First-principles data

| compound | symmetry | system | theory | remark | result | experiment |
|---|---|---|---|---|---|---|
| VHf2 | #140 | - | r2SCAN | - | density ρ 11.10 g/cm³; cohesive energy (E_coh) 5.60 eV atom⁻¹; total density of states (TDOS) at E_F 1.243 per eV per atom | - |
| HfSnMoTe6 | P3 | - | r2SCAN+rVV10 | - | enthalpy of formation -0.46 eV atom⁻¹ | - |
| Th2MnN3 | #71 | - | PBEsol | - | density ρ 11.16 g/cm³; energy relative to competing phases -51 meV atom⁻¹; total density of states (TDOS) at E_F 0.21 per eV per atom | density 10.796 g/cm³ (from lattice constants) |
| molybdenum nickel boride | #127 | - | r2SCAN | - | bulk modulus B 313 GPa | - |
| Ti3O3N | #221 | - | r2SCAN | - | enthalpy of formation -2.83 eV atom⁻¹ | - |
| NbPdO4 | #13 | - | r2SCAN | the magnetic order is undecided | net magnetization 0.00 μ_B/atom | - |
| Zr3C | R3m | - | r2SCAN | - | enthalpy of formation -0.53 eV atom⁻¹ | - |
| Ta3GaO9 | #38 | non-spin-polarized | r2SCAN | - | enthalpy of formation -2.85 eV atom⁻¹ | - |
| NiBaC | #12 | - | r2SCAN | the magnetic order is undecided | largest site-resolved magnetic moment 0.29 μ_B; J_s 0.00 T; Fermi-level spin polarization magnitude 0.00 %; ferromagnetic stabilization energy relative to the lowest competing magnetic order -3 meV per magnetic atom | - |
| AlCo6Ge (100) surface | #123 | - | r2SCAN | - | γ_surf 1.96 J/m² | - |
| WZr2N4 | #176 | - | r2SCAN | - | enthalpy of formation -1.32 eV atom⁻¹ | - |
| Sn5AuGe | #8 | - | r2SCAN | - | density ρ 7.62 g/cm³; energy relative to competing phases 213 meV atom⁻¹; cohesive energy (E_coh) 3.20 eV atom⁻¹; total density of states (TDOS) at E_F 0.42 per eV per atom | - |
| ZrAl2BaO6 | #139 | - | r2SCAN | - | enthalpy of formation -3.22 eV atom⁻¹ | - |
| Nb2ScZnN5 | #160 | - | r2SCAN | - | net magnetization 0.00 μ_B/atom | - |
| NiHgSe2 | #140 | - | r2SCAN+rVV10 | - | largest site-resolved magnetic moment 0.67 μ_B; J_s 0.00 T; Fermi-level spin polarization magnitude 0.00 %; ferromagnetic stabilization energy relative to the lowest competing magnetic order -9 meV per magnetic atom | - |
| Zn4HfN4 | C2/c | - | r2SCAN+rVV10 | - | density ρ 7.11 g/cm³; energy relative to competing phases 24 meV atom⁻¹; cohesive energy (E_coh) 4.18 eV atom⁻¹ | - |